Within r2SCAN+rVV10, a single C atom on free-standing single-layer 1H-WSe2 with a monovacancy in the upper Se plane (at the penetration transition state) (remark: bonds of the sheet break open) is found to have a highest harmonic vibrational frequency of the guest (sheet fixed) of 929 1/cm and an ω_harm of the guest (2nd highest mode, fixed sheet) of 559 1/cm.
Within r2SCAN+rVV10, one Br atom on free-standing monolayer h-BN with a four-atom hole (one B and its three neighbours) (where it lands) is found to have a highest harmonic vibrational frequency of the guest (sheet fixed) of 179 1/cm.
Within r2SCAN+rVV10, one O atom on free-standing graphene with a divacancy whose 4 rim atoms are replaced by O (where the atom lands) is found to have a highest harmonic vibrational frequency of the guest (sheet fixed) of 727 1/cm, an ω_harm of the guest (2nd highest mode, fixed sheet) of 462 1/cm and a guest harmonic frequency ω (mode 3 in descending order, sheet held stationary) of 398 1/cm.